DFT results

Formula & System & Functional & Remark & Result \\
\hline
aminated (001) surface of monoclinic HfO2 with bridging NH2 and OH densities of 3.8 and 3.8 nm⁻², respectively & reaction MoF6 → MoF5* + F*, 1.06 nm² cell & HSE06-D3(BJ)//r²SCAN+rVV10 & not checked against measurements; other bonds change too; the slab has a lower form & adsorbed-product state energy with respect to the isolated reactants -2.17 eV \\
TiN(100) (clean surface) & reaction [C2H6N]* + Mo(cht)(CO)3 → [C2H6N]Mo(cht)(CO)2* + CO (Mo(cht)(CO)3 = tricarbonyl(cycloheptatriene)molybdenum) at a full inhibitor layer of bis(dimethylamino)dimethylsilane (bound by SiMe2(NMe2)2 → SiC4H12N* + C2H6N*; 1.1 per nm²), less one molecule per cell,, 1.78 nm² cell & rev-vdW-DF2//r²SCAN+rVV10 & not checked against measurements; other bonds change too & adsorbed-product state energy with respect to the isolated reactants -0.08 eV; energy of the separated products relative to the separated reactants 0.82 eV \\